Simulation summary

orthorhombic Cd$_4$HgS$_4$Te (Imm2) by DFT (r2SCAN) => minimum optical phonon frequency ω$_{min}$ at the Γ point (imaginary modes negative) 27.36 cm-1